Calculated properties

Crystal, Symmetry, Case, Method, Result
NbB2, P6/mmm, La on Nb's site, r²SCAN, Bader charge of La 1.17 e; magnetic moment of La 0 μB; relaxation volume 13.2 Å³; shortest La-B distance 2.55 Å; shortest La-Nb distance 3.14 Å
palladium silicide, #189, "La dopant on a Pd site, most favorable crystallographically distinct site", r²SCAN, Bader charge of La 1.54 e; magnetic moment of La 0 μB; relaxation volume 22.8 Å³; shortest La-Pd distance 2.82 Å; shortest La-Si distance 3.10 Å